Calculated properties

Q: What does DFT (r2SCAN) give for ZrIrCu (Cmcm)?
A: The lowest zone-center optical phonon frequency (negative if imaginary) is 95.14 cm^-1.